the gas-phase dissociative ionization e⁻ + SiCl3(NH3) → SiCl2(NH3)⁺ + Cl + 2 e⁻ was studied in PBE0-D3(BJ)//ωB97X-D3(BJ) (remark: not checked against measurements), where its thermochemical onset at 0 K equals 10.05 eV. Within r2SCAN-D4//ωB97X-D3(BJ), the gas-phase dissociative ionization e⁻ + AlMe(OH2) → AlMe + H2O⁺ + 2 e⁻ (remark: not checked against measurements) is found to have a thermochemical onset at 0 K of 12.70 eV. Within B2GP-PLYP-D3(BJ)//ωB97X-D3(BJ), dissociative electron capture by gaseous MoO2Cl(OH) to give MoOCl(OH)⁻ and atomic oxygen (remark: not checked against measurements) is found to have a thermochemical onset at 0 K of 4.96 eV. Within PBE0-D3(BJ)//ωB97X-D3(BJ), the gas-phase dissociative electron attachment e⁻ + GaMe2(PH3) → GaMe2⁻ + PH3 (remark: not checked against measurements) is found to have a thermochemical onset at 0 K of -0.52 eV. dissociative electron capture by gaseous TeHBr to give TeH⁻ and atomic bromine was studied in r2SCAN-D4//ωB97X-D3(BJ) (remark: not checked against measurements), where its thermochemical onset at 0 K equals 0.08 eV. the gas-phase dissociative electron attachment e⁻ + AsH2(NEtMe) → AsH2⁻ + NEtMe was studied in CCSD(T)//ωB97X-D3(BJ) (remark: not checked against measurements), where its thermochemical onset at 0 K equals 1.04 eV. the gas-phase ion-pair formation e⁻ + CCl2Br → CCl2⁺ + Br⁻ + e⁻ was studied in B2GP-PLYP-D3(BJ)//ωB97X-D3(BJ) (remark: not checked against measurements), where its thermochemical onset at 0 K equals 8.05 eV. the gas-phase ion-pair formation e⁻ + HfF2(NMe2) → HfF(NMe2)⁺ + F⁻ + e⁻ was studied in r2SCAN-D4//ωB97X-D3(BJ) (remark: not checked against measurements), where its thermochemical onset at 0 K equals 10.02 eV. Te–Cl bond scission on electron attachment to gas-phase TeCl giving Te⁻ and neutral Cl was studied in r2SCAN-D4//ωB97X-D3(BJ) (remark: not checked against measurements), where its thermochemical onset at 0 K equals 0.79 eV. Within ωB97M-V//ωB97X-D3(BJ), the gas-phase dissociative electron attachment e⁻ + GeEt3 → GeEt2 + C2H5⁻ (remark: not checked against measurements) is found to have a thermochemical onset at 0 K of 2.12 eV. Within PBE0-D3(BJ)//ωB97X-D3(BJ), the gas-phase dissociative electron attachment e⁻ + Si(SiH3)Cl2 → SiCl2 + SiH3⁻ (remark: not checked against measurements) is found to have a thermochemical onset at 0 K of 0.38 eV. Within ωB97M-V//ωB97X-D3(BJ), the gas-phase dissociative ionization e⁻ + GeCl3(StBu) → GeCl3 + StBu⁺ (rearranged) + 2 e⁻ (remark: not checked against measurements) is found to have a thermochemical onset at 0 K of 9.38 eV. the polar dissociation of an isolated IrCl4 molecule to IrCl3⁺ and Cl⁻ by electron impact was studied in PBE0-D3(BJ)//ωB97X-D3(BJ) (remark: not checked against measurements; a ground state's spin is unsure), where its thermochemical onset at 0 K equals 8.21 eV. Within B2GP-PLYP-D3(BJ)//ωB97X-D3(BJ), Cl atom elimination upon electron attachment to isolated YCl3(OH2) yielding YCl2(OH2)⁻ as fragments held weakly together (remark: not checked against measurements) is found to have a thermochemical onset at 0 K of 4.63 eV. the gas-phase dissociative ionization e⁻ + SnH3(OMe) → SnH2(OMe) + H⁺ + 2 e⁻ was studied in B2GP-PLYP-D3(BJ)//ωB97X-D3(BJ) (remark: not checked against measurements), where its thermochemical onset at 0 K equals 16.64 eV. the gas-phase dissociative ionization e⁻ + AlMe(NH2)2 → Al(NH2)2 + CH3⁺ + 2 e⁻ was studied in PBE0-D3(BJ)//ωB97X-D3(BJ) (remark: not checked against measurements), where its thermochemical onset at 0 K equals 13.48 eV. the electron-induced loss of a singly charged hydrogen cation from gas-phase BH2(SiH3) leaving neutral BH(SiH3) and 2 free electrons was studied in B2GP-PLYP-D3(BJ)//ωB97X-D3(BJ) (remark: not checked against measurements), where its thermochemical onset at 0 K equals 17.81 eV. the gas-phase dissociative ionization e⁻ + CaI2 → CaI + I⁺ + 2 e⁻ was studied in r2SCAN-D4//ωB97X-D3(BJ) (remark: not checked against measurements), where its thermochemical onset at 0 K equals 14.11 eV. Within ωB97M-V//ωB97X-D3(BJ), the gas-phase dissociative ionization e⁻ + SiClBr2 → SiBr2 + Cl⁺ + 2 e⁻ (remark: not checked against measurements) is found to have a thermochemical onset at 0 K of 15.74 eV. Within PBE0-D3(BJ)//ωB97X-D3(BJ), the gas-phase dissociative ionization e⁻ + MgF2 → MgF⁺ + F + 2 e⁻ (remark: not checked against measurements) is found to have a thermochemical onset at 0 K of 13.70 eV. Within r2SCAN-D4//ωB97X-D3(BJ), dissociative electron capture by gaseous InBrI to give InBr⁻ and atomic iodine (remark: not checked against measurements) is found to have a thermochemical onset at 0 K of 0.44 eV. the gas-phase ion-pair formation e⁻ + SbCl2I → SbCl2⁺ + I⁻ + e⁻ was studied in r2SCAN-D4//ωB97X-D3(BJ) (remark: not checked against measurements), where its thermochemical onset at 0 K equals 7.49 eV. Within PBE0-D3(BJ)//ωB97X-D3(BJ), the polar dissociation of an isolated ZnI2 molecule to ZnI⁺ and I⁻ by electron impact (remark: not checked against measurements) is found to have a thermochemical onset at 0 K of 8.55 eV. Within CCSD(T)//ωB97X-D3(BJ), the gas-phase dissociative electron attachment e⁻ + ScH(vinyl)2 → ScH(vinyl)⁻ + C2H3 (remark: not checked against measurements) is found to have a thermochemical onset at 0 K of 3.04 eV.